Computed values

Crystal & Symmetry & Theory & Perceptual lightness L* & a* (CIELAB colour) & Yellowness (b*) & C*$_{ab}$ \\
\hline
orthorhombic Y$_2$NiZn & Amm2 & r2SCAN & 80 & -1 & 2 & 2 \\
tetragonal SrRhZn & P4/nmm & r2SCAN & 74 & -7 & -3 & 7 \\
tetragonal VNiAl$_2$ & P4/mmm & r2SCAN & 76 & -6 & 1 & 6 \\
HoAl2 & Fd-3m & r2SCAN & 84 & -3 & 5 & 6 \\
monoclinic PtAuSb$_4$ & P2$_1$/c & r2SCAN & 81 & 0.00 & -2 & 2 \\
cubic Sc$_3$ZrN$_3$ & I$\bar{4}$3m & r2SCAN & 65 & 7 & 9 & 11 \\
tetragonal Mg$_4$Pd$_5$Pt$_4$ & I4/m & r2SCAN & 83 & 0.00 & 4 & 4 \\
rhombohedral Sc$_8$Si$_3$AsTe$_4$ & R$\bar{3}$m & r2SCAN & 69 & 6 & 1 & 6 \\